DFT results

[DFT-LDA] (Na, Ta) co-substituted perovskite BaTiO3 (1 Na on Ba sites and 1 Ta on Ti sites per 8 formula units), single quasi-random supercell, zero stress (remark: not checked against measurements): ΔE_f w.r.t. 0.875 BaTiO3 + 0.125 NaTaO3 (both perovskite) = 48.3 meV per formula unit